First-principles data

monoclinic HfO2 in P21/c, interstitial F, charge -1, no free-carrier scattering, 1e20 defects/cm³, 300 K, relaxation-time approximation
functional: r2SCAN + T-matrix and Boltzmann transport
remark: this method missed its lab check on dopants that give free carriers; the defect's scattering is probably a little low; the host's anharmonic force constants fit less well than usual
frequency up to which the spectral thermal conductivity integrates to 50% of κ_lat: 2.2 THz
phonon mean free path at 50% cumulative thermal conductivity: 32 nm

zinc-blende InAs in F-43m, no. 216, Mn atom occupying an In lattice site, charge -1, 5 unpaired electrons, no free-carrier scattering, 1e20 defects/cm³, 300 K, relaxation-time approximation
functional: PBEsol (partly with r2SCAN force constants) + T-matrix and Boltzmann transport
remark: the same calculation in r2SCAN missed its lab check on dopants that give free carriers; the defect's scattering is probably a little low; leaves out scattering by the defect's spin or reorientation; the change in the bonds probably reaches beyond the atoms calculated; the host's gap nearly or wholly closes in this functional
frequency up to which the spectral thermal conductivity integrates to 50% of κ_lat: 0.93 THz
phonon mean free path at 50% cumulative thermal conductivity: 310 nm